Simulation summary

Calculations on an In atom (neighbours O at 2.07, 2.11, 2.15, 2.15 and 2.29 Å; H at 2.01 Å; nearest metal Ga at 3.00 Å; 2.01 Å from the defect) at an O vacancy holding one H (charge 0; as H on metal; the missing O was bonded to 2 In, 1 Ga and 1 Zn; nearest metals Zn at 1.6 Å, In at 2.1 Å, In at 2.7 Å, Ga at 3.2 Å and Zn at 3.5 Å) in amorphous InGaZnO4 of low density (5.53 g/cm³) with HSE06 on r²SCAN geometries (remark: a learned potential made the glass; this form is never the stable one in HSE06) yield a l = 0 component of the spin population in the atom's PAW augmentation sphere of 0.011 electrons, a p component of the local spin magnetization in the PAW sphere of 0.014 electrons and a net spin of d character in the atom's projector augmented-wave sphere of 0.009 electrons.